DFT results

We ran HSE06 on AgAlTe2 (P-4m2) and found that its bulk modulus K is 46 GPa. When Hf3TaCN3 (Pm-3m) is calculated with LDA, the bulk modulus K is 314 GPa. We ran HSE06 on ZnGaPO (Pca21) and found that its bulk modulus K is 99 GPa. We ran PET-MAD-S 1.6 (machine-learned potential) on LiYRhBi (F-43m) and found that its bulk modulus K is 85 GPa. When CaCdGa3 (I-4m2) is calculated with HSE06, the bulk modulus K is 54 GPa. When K2SnH6 (P-3m1) is calculated with PET-OMat-S+D3(BJ) (machine-learned potential), the bulk modulus K is 20 GPa. We ran PET-OMat-S (machine-learned potential) on Zr5Sn (Cmmm) and found that its bulk modulus K is 92 GPa. When Zr3BN (R-3) is calculated with SevenNet-l3i5 (machine-learned potential), the bulk modulus K is 167 GPa. We ran PBEsol on the tantalum vanadium nitride TaV2N (C2/m) and found that its bulk modulus K is 252 GPa. When HfVSi2O7 (C2) is calculated with PET-OMat-S (machine-learned potential), the bulk modulus K is 149 GPa. We ran PBEsol on Zr3Mn3Co3SiGe2 (Imm2) and found that its bulk modulus K is 203 GPa. We ran r2SCAN on ScAsSe3 (P21/m) and found that its bulk modulus K is 40 GPa. We ran PBEsol on Au2Ge2BiSb (Pm) and found that its bulk modulus K is 73 GPa. When ZrPd8 intermetallic (I4/mmm) is calculated with PBEsol, the bulk modulus K is 198 GPa. When the rubidium potassium telluride RbKTe5 (Cm) is calculated with PBEsol, the bulk modulus K is 20 GPa. We ran LDA on gallium orthoarsenate (Cmmm) and found that its bulk modulus K is 213 GPa. We ran MACE-MPA-0 (machine-learned potential) on Mo3WIr2Cu2 (C222) and found that its bulk modulus K is 283 GPa. When TaZrCrRu intermetallic (P4mm) is calculated with PBEsol, the bulk modulus K is 208 GPa. When Zn4SSe2Te (R3m) is calculated with PET-OMat-S (machine-learned potential), the bulk modulus K is 53 GPa. When BaSrAsSbO6 (Cm) is calculated with PBEsol, the bulk modulus K is 121 GPa. We ran rVV10 on the yttrium gallium iodide YGaI4 (C2/m) and found that its bulk modulus K is 15 GPa. We ran MACE-MPA-0 (machine-learned potential) on DyAg3Ga2 (P6/mmm) and found that its bulk modulus K is 75 GPa. When ordered In0.25Al0.5Ga0.25Sb (I-4) is calculated with PBEsol, the bulk modulus K is 50 GPa. We ran PET-OMat-S (machine-learned potential) on ordered Mg0.75Zn0.25Se0.75Te0.25 (Pm) and found that its bulk modulus K is 44 GPa. When ordered LuSi0.25Ge0.75S (I-42m) is calculated with MACE-MPA-0 (machine-learned potential), the bulk modulus K is 99 GPa. When the lutetium indium selenide LuInSe2 (R3m) is calculated with PBEsol, the bulk modulus K is 43 GPa. When the barium scandium antimonide BaScSb (P4/nmm) is calculated with PET-OMat-S (machine-learned potential), the bulk modulus K is 26 GPa. We ran PBEsol on Ru2Rh4InGa5 (I4/mmm) and found that its bulk modulus K is 209 GPa. We ran PBEsol on Ga7P4N3 (R3m) and found that its bulk modulus K is 105 GPa. When TaNbTi intermetallic (Imma) is calculated with PBEsol, the bulk modulus K is 168 GPa. When Ti4WPd3 intermetallic (P4/mmm) is calculated with PET-MAD-S 1.6 (machine-learned potential), the bulk modulus K is 152 GPa. When the sodium aluminum sulfide NaAlS2 (C2/c) is calculated with PET-OMat-S (machine-learned potential), the bulk modulus K is 19 GPa.